DFT results

Calculations on I41/amd HfSiO4(101) on P-4m2 AlInP2(112) [zincblende (110)] with r2SCAN+rVV10 yield a work of separation of 0.81 J/m², a shortest distance across of 1.85 Å and an interface dipole of -1.12 eV.